r2SCAN predicts that IrSmGe2 (Immm, no. 71) has a volume of 19.4 Å³ per atom. r2SCAN gives CaReO3 (Imm2) an energy above hull of 84 meV/atom, a cohesive energy of 5.90 eV/atom, a density of 5.79 g/cm³ and a formation energy with spin-orbit coupling of -2.260 eV/atom.